Relaxed structures from a DFT study of the aqueous equilibrium [Bi(C2H8NO)(OH)(H2O)5]³⁺ ⇌ [Bi(C2H7NO)(OH)(H2O)3]²⁺ + 2 H2O + H⁺; ligand, in any protonation state: ethanolamine

They can include metastable forms and fragments. Learned potentials proposed many of the starting structures.

A dissolved species (1 Bi, 2 C, 16 H, 1 N and 6 O atoms, charge +2, singlet), relaxed in B3LYP-D4 in a continuum of water:
26
pbc="F F F"
Bi -0.039 -0.664 -0.326
N 1.105 1.453 -0.11
C 0.155 2.416 0.49
C -0.692 1.686 1.528
O -1.275 0.518 0.974
H 1.924 1.318 0.491
H 1.45 1.776 -1.018
H 0.69 3.261 0.949
H -0.485 2.799 -0.317
H -0.067 1.43 2.405
H -1.494 2.359 1.875
O 2.479 -0.925 -1.406
O 1.487 -0.989 1.628
O -0.853 -2.579 1.389
O -2.485 -1.288 -1.119
O -0.716 0.703 -2.351
H 2.676 -1.862 -1.568
H 2.544 -0.506 -2.279
H 1.144 -1.782 2.079
H 2.393 -1.212 1.353
H -1.704 -2.333 1.787
H -1.021 -3.424 0.942
H -3.127 -0.933 -0.482
H -2.622 -2.249 -1.098
H -0.015 0.776 -3.021
H -1.453 0.25 -2.794

A dissolved species (1 Bi, 2 C, 14 H, 1 N and 5 O atoms, charge +2, singlet), relaxed in B3LYP-D4 in a continuum of water:
23
pbc="F F F"
Bi -0.064 -1.218 1.541
N 0.17 1.698 -1.124
C 0.202 0.854 -2.351
C 0.866 -0.488 -2.107
O 0.159 -1.312 -1.179
H 1.116 1.86 -0.755
H -0.241 2.618 -1.324
H 0.756 1.4 -3.127
H -0.837 0.724 -2.687
H 0.961 -1.005 -3.075
H 1.877 -0.35 -1.696
O -2.236 -2.206 2.335
O -1.221 0.446 0.855
O 1.917 0.201 1.086
O 0.092 -0.435 3.527
H -0.397 1.251 -0.346
H -0.696 -1.572 -1.559
H -2.801 -1.541 2.766
H -2.775 -2.567 1.61
H -1.498 1.014 1.593
H 2.389 0.411 1.91
H 2.574 -0.227 0.511
H -0.31 0.446 3.598

A dissolved species (1 Bi, 2 C, 14 H, 1 N and 5 O atoms, charge +2, singlet), relaxed in B3LYP-D4 in a continuum of water:
23
pbc="F F F"
Bi -0.657 0.342 -0.415
N -0.047 -1.615 0.921
C 0.974 -1.336 1.952
C 0.636 -0.042 2.668
O 0.5 1.034 1.716
H 0.276 -2.342 0.275
H -0.908 -1.969 1.352
H 1.032 -2.159 2.682
H 1.949 -1.248 1.452
H 1.41 0.214 3.405
H -0.335 -0.118 3.18
O -1.087 1.192 -2.847
O 1.217 -0.122 -1.275
O -1.576 -1.654 -1.636
O 0.241 2.762 -0.614
H 0.056 3.107 -1.503
H -1.144 0.451 -3.474
H 1.439 0.544 -1.947
H -0.907 -2.051 -2.219
H -0.202 3.375 -0.005
H 1.378 1.381 1.482
H -1.938 1.654 -2.927
H -2.307 -1.4 -2.225

A dissolved species (1 Bi, 2 C, 14 H, 1 N and 5 O atoms, charge +2, singlet), relaxed in B3LYP-D4 in a continuum of water:
23
pbc="F F F"
Bi -0.683 -0.76 0.11
N 1.454 -0.826 -1.051
C 2.197 0.386 -0.634
C 1.213 1.541 -0.487
O 0.128 1.184 0.362
H 1.286 -0.827 -2.061
H 1.974 -1.68 -0.831
H 2.674 0.171 0.332
H 2.98 0.638 -1.367
H 1.732 2.406 -0.041
H 0.839 1.846 -1.482
O -1.2 -0.098 -2.257
O 0.996 -1.681 1.766
O -1.331 -0.18 2.538
O -2.899 0.64 -0.088
H -2.105 0.26 -2.244
H -1.222 -0.845 -2.88
H 1.302 -2.581 1.562
H 0.571 -1.74 2.638
H -2.283 -0.302 2.689
H -1.17 0.765 2.703
H -3.645 0.194 0.347
H -2.808 1.489 0.377

A dissolved species with 12 outer waters (1 Bi, 2 C, 38 H, 1 N and 17 O atoms, charge +2, singlet), relaxed in B3LYP-D4 in a continuum of water:
59
pbc="F F F"
Bi -0.737 -0.054 0.343
N -0.345 -2.055 1.709
C 0.564 -1.807 2.844
C 0.179 -0.507 3.528
O 0.139 0.568 2.576
H 0.024 -2.787 1.097
H -1.263 -2.377 2.034
H 0.527 -2.635 3.57
H 1.588 -1.738 2.451
H 0.893 -0.264 4.328
H -0.829 -0.581 3.965
O -0.721 0.808 -2.196
O 1.31 -0.372 -0.176
O -1.469 -2 -1.04
O -0.641 2.548 0.512
H -0.23 2.937 -0.298
H -0.046 0.228 -2.623
H 1.805 0.482 -0.232
H -0.736 -2.564 -1.418
H -0.207 3.002 1.28
H 1.048 0.956 2.448
H -1.594 0.488 -2.531
H -1.988 -1.633 -1.794
O 0.577 -3.437 -1.998
H 1.282 -3.354 -1.303
H 0.441 -4.387 -2.131
O 0.678 3.876 2.495
H 1.424 3.236 2.536
H 0.254 3.827 3.365
O 3.856 0.61 -2.72
H 3.09 0.011 -2.876
H 4.605 0.022 -2.543
O -3.555 -2.27 0.847
H -2.875 -2.447 0.165
H -4.213 -2.973 0.742
O 1.445 -0.786 -2.825
H 1.245 -1.724 -2.994
H 1.429 -0.722 -1.832
O 0.569 3.152 -1.839
H 0.045 2.401 -2.206
H 0.438 3.908 -2.431
O -3.408 2.476 0.618
H -3.661 2.629 1.541
H -2.429 2.586 0.6
O -3.056 -0.465 -2.666
H -3.643 -0.218 -1.896
H -3.631 -0.596 -3.434
O 2.478 1.819 2.166
H 3.295 1.592 2.635
H 2.705 1.856 1.205
O -4.394 0.104 -0.42
H -4.002 0.902 0.008
H -4.134 -0.667 0.131
O 2.756 1.965 -0.568
H 2.062 2.484 -1.032
H 3.27 1.525 -1.287
O 2.382 -2.847 -0.053
H 3.306 -2.836 -0.346
H 2.102 -1.897 -0.029

A dissolved species with 12 outer waters (1 Bi, 2 C, 40 H, 1 N and 18 O atoms, charge +2, singlet), relaxed in B3LYP-D4 in a continuum of water:
62
pbc="F F F"
Bi -0.334 0.097 0.424
N 0.905 2.066 1.028
C 0.015 2.956 1.809
C -0.887 2.12 2.71
O -1.566 1.127 1.95
H 1.717 1.775 1.579
H 1.251 2.537 0.182
H 0.605 3.665 2.409
H -0.595 3.526 1.095
H -0.29 1.645 3.51
H -1.63 2.779 3.19
O 1.825 -0.346 -1.027
O 1.105 -0.59 2.352
O -0.928 -2.329 1.857
O -2.482 -1.035 -0.804
O -1.106 1.805 -1.135
H 1.657 -1.279 -1.306
H 1.925 0.184 -1.858
H 0.709 -1.475 2.471
H 2.033 -0.729 2.014
H -1.752 -2.008 2.288
H -1.191 -2.878 1.087
H -3.305 -0.935 -0.255
H -2.223 -1.986 -0.78
H -0.357 2.377 -1.454
H -1.529 1.397 -1.932
O 1.106 3.176 -1.77
H 1.049 4.03 -2.224
H 1.498 2.542 -2.42
O -2.992 -0.881 2.977
H -3.193 -0.816 3.923
H -2.469 -0.065 2.74
O 3.436 -0.916 1.102
H 3.062 -0.571 0.259
H 4.269 -0.423 1.289
O 1.233 -3.007 -1.372
H 1.575 -3.483 -2.144
H 1.796 -3.299 -0.604
O 1.962 1.118 -3.307
H 2.765 1.111 -3.85
H 1.238 0.729 -3.87
O -0.086 0.05 -4.691
H -0.897 0.084 -4.128
H 0.047 -0.89 -4.889
O -1.342 -3.513 -0.613
H -1.655 -4.391 -0.876
H -0.42 -3.422 -0.964
O -3.727 2.108 0.667
H -3.398 2.322 -0.22
H -2.915 1.791 1.146
O 2.764 -3.564 0.789
H 3.095 -2.655 0.987
H 2.224 -3.809 1.556
O -2.281 0.34 -3.076
H -3.134 0.586 -3.463
H -2.478 -0.283 -2.326
O 5.78 0.4 1.684
H 5.664 1.126 2.318
H 6.188 0.819 0.909
O -4.639 -0.52 0.761
H -4.22 -0.738 1.623
H -4.478 0.45 0.677

A dissolved species with 12 outer waters (1 Bi, 2 C, 42 H, 1 N and 19 O atoms, charge +2, singlet), relaxed in B3LYP-D4 in a continuum of water:
65
pbc="F F F"
Bi 0.082 0.432 0.448
N 1.597 2.065 1.479
C 0.797 3.085 2.185
C -0.385 2.403 2.86
O -1.117 1.644 1.908
H 2.205 1.571 2.136
H 2.202 2.491 0.771
H 1.408 3.623 2.926
H 0.436 3.808 1.44
H -0.028 1.75 3.677
H -1.045 3.167 3.304
O 2.05 0.531 -1.381
O 1.423 -0.722 2.141
O -1.445 -1.43 1.564
O -2.36 0.574 -0.832
O -0.02 2.568 -1.022
H 2.699 -0.21 -1.312
H 2.539 1.38 -1.332
H 1.175 -1.676 2.202
H 2.396 -0.714 1.909
H -2.117 -0.964 2.111
H -1.97 -1.958 0.902
H -2.566 1.523 -0.685
H -3.113 0.096 -0.406
H -0.072 2.239 -1.957
H -0.862 3.027 -0.817
O 0.753 -2.271 -0.587
H 0.603 -2.836 0.194
H 0.056 -2.51 -1.241
O 0.423 -3.263 2.084
H 0.41 -3.93 2.786
H -0.433 -2.775 2.129
O 3.99 -0.691 1.407
H 3.903 -1.16 0.538
H 4.561 -1.256 1.949
O -3.239 0.317 2.707
H -2.469 0.923 2.487
H -3.437 0.434 3.647
O -1.306 -2.753 -2.354
H -1.524 -1.914 -2.836
H -1.279 -3.453 -3.024
O 0.323 1.349 -3.417
H -0.439 0.732 -3.5
H 0.986 0.868 -2.875
O -1.893 -0.298 -3.322
H -2.176 0.075 -2.444
H -2.639 -0.171 -3.927
O 4.897 -3.222 -2.804
H 4.922 -4.177 -2.63
H 4.586 -3.151 -3.72
O -2.43 3.158 0.128
H -3.087 3.792 0.448
H -2.037 2.703 0.922
O -4.499 -0.589 0.451
H -5.343 -0.162 0.245
H -4.226 -0.25 1.336
O -2.952 -2.871 -0.139
H -2.473 -2.839 -0.999
H -3.645 -2.183 -0.175
O 3.389 -1.788 -0.989
H 2.475 -2.158 -0.925
H 3.89 -2.327 -1.644
O 2.683 3.226 -1.122
H 1.709 3.307 -1.202
H 3.058 3.809 -1.799
